Simulation summary

compound; space group; system; method; remark; result; measured
Al2NP; P3m1, no. 156; under biaxial strain of -2% in the (11-20) plane; PBE; -; softest optical mode frequency at q = 0 (negative if unstable) 142.5 1/cm; -
Ti2Ru4RhAl3; P4mm; -1.5% biaxial strain in the (110) plane; PBEsol; -; "density of electronic states g(E) within roughly 0.2 eV on either side of the Fermi level 0.471 states/eV per atom; elastic strain energy 8.882 meV per atom; average in-plane stress (tensile positive) -6.896 GPa"; -
wurtzite InAs; P63mc; on the lattice of InP; PBE; -; "elastic modulus C44 18.90 GPa; Poisson's ratio (Voigt–Reuss–Hill average) 0.367; polycrystalline longitudinal sound velocity 4.331 km s⁻¹; vt (polycrystal) 1.985 km s⁻¹; Debye temperature (elastic) 223.5 K"; "unstrained InAs (F-43m): Poisson's ratio 0.3, longitudinal speed of sound 4.28 km/s, transverse speed of sound 2.35 km/s; unstrained InAs (sphalerite, F-43m): Debye temperature 249 K (0 K)"
NaLaZr2O6; Fm-3m, no. 225; -; PBE; doubtful: it includes the strain energy of another functional's geometry; relative energy E_rel (reference: Amm2 structure) 93.66 meV per atom; -
ilmenite CdSnO3; -; -; PBEsol; -; "density 7.097 g/cm^3; mean distance to the closest neighbouring atom 2.095 angstrom; cell parameter a 5.493 angstrom; lattice constant c 14.99 angstrom; ⟨d⟩ from the Cd site to its 6 NNs 2.344 angstrom"; "a = 5.454, c = 14.968 Å (ilmenite); CdSnO3 (perovskite type, Pnma): density 7.615 g/cm³ (X-ray cell volume)"
HfWO5; Pm, no. 6; +2.4% [010]/[001] shear strain; PBEsol; -; "harmonic mean of the directional hole effective masses 2.156 m_0; elastic strain energy 1.051 meV per atom; shear stress component 1.117 GPa"; -
Mn4CrB3O10; Cm, no. 8; -; PBE+U; -; cell volume per atom 10.6 Å^3/atom; -
La2NiZnO6; R-3, no. 148; +3% strain along [0001], no Poisson relaxation; LDA; -; "elastic strain energy 9.443 meV per atom; stress along the uniaxial loading direction (positive for tension) 8.765 GPa"; -
orthorhombic PdGe; -; uniaxial [100] strain of +1%; PBE; -; "longest Ge–X distance (X = first-shell neighbor) 2.990 angstrom; average lateral strain -0.434 %"; -
TiMo3S4Se4; Pmm2, no. 25; under biaxial strain of +1% in the (010) plane; rev-vdW-DF2; -; "elastic strain energy 2.401 meV per atom; average in-plane stress (tensile positive) 2.121 GPa"; -
Rb2CuSbCl6; Fm-3m, no. 225; -; PBEsol; -; cell volume per atom 26.4 Å^3/atom; -
Ti2S3Te; R-3m; -; SevenNet-l3i5 (machine-learned potential); without LO-TO splitting; maximum zone-center phonon frequency (no LO-TO splitting) 334 1/cm; -